Computed values

According to PET-OMat-S (machine-learned potential), CaZrPt6 (space group P4/mmm) has a mean atomic volume of 16.9 A^3/atom. According to LDA, Zn substituting for Ga (site 2 of 2) in YScGa4N6 (space group Cm) (12.5% Zn) has a total spin moment per cell of 0.923 μ_B and a largest local spin magnetic moment μ_spin of 0.260 μ_B. According to RPBE, K2TaNbO6 (space group Fm-3m) has a calculated largest gap near EF of 1.879 eV and a calculated energy gap between occupied and unoccupied states of 1.879 eV. Experimentally, KTa0.5Nb0.5O3 (alloy) has a band gap of 3.6 eV. At the PBEsol level, a (100) slab of monoclinic gallium sesquioxide (t_film = 6.0 Å) shows a specific surface energy of 0.55 J/m^2. At the r2SCAN level, a (010) slab of Sr3P4 (space group Fdd2) (t_film = 8.6 Å) shows an IP of 3.24 eV. At the PBE level, a neutral iron vacancy defect (Vac_Fe) in marcasite iron ditelluride (space group Pnnm) (calculated in a cell of 24 atoms) shows an average outward displacement of the defect's nearest neighbors of 0.037 Å and a maximum displacement of a host atom from its unrelaxed position of 0.067 Å. According to PET-OMat-S (machine-learned potential), sulfur replacing antimony (S_Sb) (next to 1 Al and 3 In) in In2AlAsSb2 (space group P3m1) (sublattice concentration 1/8) has an energy of substitution of -0.78 eV. At the PBEsol level, TiMo (space group Pm-3m) shows a unit-cell parameter a of 3.126 Å. At the PBEsol level, a (10-10) slab of RuNi (space group R-3m) (t_film = 5.2 Å) shows an average nearest-neighbor distance ⟨dNN⟩ of 2.468 Å, a film thickness t from the outermost nuclear positions of 4.331 Å and a minimum atomic pair distance r_min of 2.396 Å. At the PBE+D3(BJ) level, PbSnI4 (space group R-3m) shows a B0 of 14 GPa. At the PBE level, a (001) slab of TiVSi4 (space group P2/c) (t_film = 6.1 Å) shows a WF of 4.27 eV. At the PBEsol level, copper replacing cobalt (Cu_Co) (site 4 of 4) in VCo4Ni3Si4 (space group Pm) (x_Cu = 25%) shows a density of states N(E) averaged over approximately EF ± 0.4 eV of 0.746 states/eV per atom, a spin polarisation in the vicinity of the Fermi level of -2.00 %, a total spin moment per cell of 1.097 μ_B and a largest local spin magnetic moment μ_spin of 0.337 μ_B.